First-principles data

Calculations on Ru2CaSiC (Cmcm) with DFT (r2SCAN) yield an ε_1 at 633 nm of 0.66 and an imaginary permittivity ε″ at 633 nm of 12.